DFT results

Compound, Symmetry, System, Theory, Volume [Å³ per atom]
Zr4TaNbMo2N8, Fmm2, +2% biaxial strain in the (001) plane, PBEsol, 11.2